Q: What does r²SCAN give for rhombohedral ordered Ba0.5Sr0.5LaNO in R3m (R3m order with 20% unlike pairs)?
A: The computed band gap is 1.46 eV.

Task: estimate the GGA-PBEsol result for trigonal C2CrMo2N2Nb in P-3m1 (+1.5% uniaxial strain along [11-20]).
Answer: computed band gap 0.00 eV

Q: What does DFT-LDA give for Zn4NiAgGa2 in P4/mmm?
A: The computed band gap is 0.00 eV.

Q: What does TPSS give for orthorhombic Pb3S4Sn in Cmmm (at 4.5 GPa)?
A: The computed band gap is 0.00 eV.

Q: What does r²SCAN give for tetragonal AgCuGeTe4Zn in I-4 (+2% biaxial strain in the (001) plane, other dimensions held)?
A: The computed band gap is 0.00 eV.

Q: What does DFT-LDA give for Zr3Nb2Se10 in C2/m?
A: The computed band gap is 0.00 eV.

Q: What does r²SCAN give for tetragonal AlTi5W4 in P4/mmm?
A: The computed band gap is 0.00 eV.

Task: estimate the r²SCAN result for tetragonal Cr3Ti4 in I4/mmm.
Answer: computed band gap 0.00 eV

As measured, unstrained HgSe (F-43m) has a band gap of 0.0 eV (zero-gap material).
Task: estimate the MS0 result for zincblende mercury(II) selenide (+3.6% shear strain between [110] and [001]).
Answer: computed band gap 0.00 eV

Q: What does HSEsol give for hexagonal AcCsSe2 in P63/mmc (on the lattice of CsAcTe2)?
A: The computed band gap is 3.04 eV.

Q: What does HSE give for tetragonal HfNi2Si2 in I4/mmm (+1.5% uniaxial strain along [100])?
A: The computed band gap is 0.00 eV.

Q: What does GGA-PBEsol give for orthorhombic Ti2Tl3 in Fdd2 (+3.6% shear strain between [001] and [010])?
A: The computed band gap is 0.00 eV.

Q: What does DFT-LDA give for C26H10F4S4 in P21/c?
A: The computed band gap is 1.91 eV.

Measurements on unstrained CdO (Fm-3m) find an optical gap of 2.5 eV (direct).
Q: What does optB88-vdW give for B1 cadmium monoxide (-1.6% biaxial strain in the (001) plane)?
A: The computed band gap is 0.00 eV.

Task: estimate the DD-PBE0 result for monoclinic elemental bromine in C2/m.
Answer: computed band gap 1.54 eV

Q: What does LDA (VWN) give for orthorhombic Hf2NTi2 in Cmmm?
A: The computed band gap is 0.00 eV.